Computed values

## calcium polonide (P6<sub>3</sub>/mmc), temperature: 300
Boltzmann equation in PET-MAD, on a structure that the potential relaxed and DFT didn't results
share of the lattice thermal conductivity that is tunnelling between modes at 300 K by the Boltzmann equation in a learned potential: 3.86 %
share of the heat-carrying phonons' scattering that is by four-phonon collisions at 300 K by the Boltzmann equation in a learned potential: 8.6 %
free path beyond which half of the heat is carried at 300 K by the Boltzmann equation in a learned potential: 45.6 nm
lattice thermal conductivity along a at 300 K by the Boltzmann equation in a learned potential: 3.43 W/(m K)
lattice thermal conductivity along b at 300 K by the Boltzmann equation in a learned potential: 3.43 W/(m K)
lattice thermal conductivity along c at 300 K by the Boltzmann equation in a learned potential: 3.51 W/(m K)

## silicon ditelluride (I-42d), (112)-oriented surface
r2SCAN meta-GGA results
surface energy: 0.40 J/m2

## ScTi<sub>4</sub>C<sub>4</sub>O (I4/m)
r2SCAN meta-GGA results
shear modulus: 187 GPa
Young's modulus: 444 GPa

## YHf<sub>3</sub>S<sub>6</sub> (C2/m)
r²SCAN+rVV10 results
volume: 21.2 Å³/atom

## HgZnS<sub>2</sub> (R3m)
r²SCAN+rVV10 results
bulk modulus: 69 GPa

## InGaSe2 (R3m)
r2SCAN meta-GGA results
formation energy: -0.66 eV/atom

## Sc<sub>8</sub>CAs<sub>6</sub> (Fm-3m)
a learned potential, at 300 K with vibrations, on a structure that the potential relaxed and DFT didn't results
volume at 300 K with vibrations by a learned potential: 20.84 Å³ per atom

## Tb<sub>4</sub>Sc<sub>3</sub>Se<sub>7</sub> (R-3m), (01-18)-oriented surface
r2SCAN meta-GGA results
surface energy: 0.72 J/m2